Simulation summary

When V$_{3}$Mo(1 1 0) (Fm$\bar{3}$m) (4.2-Å-thick slab) is calculated with DFT-r2SCAN, the density of states within about 0.2 eV of the Fermi level is 1.579 states/eV per atom.
When Ba$_{2}$Pd$_{6}$AlSb(11$\bar{2}$0) (R$\bar{3}$m) (10.3-Å-thick slab) is calculated with DFT-r2SCAN (remark: doubtful: the cell's symmetry or starting geometry may have kept it from a lower structure), the density of states within about 0.2 eV of the Fermi level is 0.473 states/eV per atom.